[DFT (PBEsol)] Sb₃Te₂ in R-3m, selenium atom occupying a tellurium lattice site, 1 in every 26 substituted: substitution energy = -0.16 eV
[r2SCAN meta-GGA] Y₃TiFe₈ in Cm (remark: doubtful): density of states within about 0.4 eV of the Fermi level = 0.794 states/eV per atom, spin polarisation near the Fermi level = -56.85 %, largest spin moment on one atom = 2.581 μB
[HISS] LaNi₂In in Pmma: density of states within about 0.4 eV of the Fermi level = 0.380 states/eV per atom
[PET-OMat-S (machine-learned potential)] BaPd2Ga in P63/mmc: bulk modulus = 50 GPa
[SevenNet-l3i5 (machine-learned potential)] SrV₃O₈ in C2/m: volume = 15.0 Å³/atom
[BLYP+D3(BJ)] MgCd₂ZnSe₄ in Pm: calculated widest gap near the Fermi level = 1.195 eV, calculated gap between filled and empty levels = 1.195 eV
[r2SCAN+D3(BJ)-ATM] K₂PtSb₂ (010) in Cmcm, film 14.5 angstroms in thickness: electron affinity = 1.90 eV
[TASK] Ti₃InN in R-3m: calculated band gap = 0.00 eV
[HSE06 hybrid DFT] BaPdCl₄ (010) in Pbcn, film 12.4 angstroms in thickness: calculated band gap = 3.20 eV
[SevenNet-0 (machine-learned potential)] Zr₄GaSi in P4/mcc: formation energy = -0.60 eV/atom
[r2SCAN meta-GGA] CoPt₂Cu (11-20) in R3m, film 4.0 angstroms in thickness: surface energy = 2.07 J/m2
[HISS] ZnSiO₃ in Pnma: calculated band gap = 7.15 eV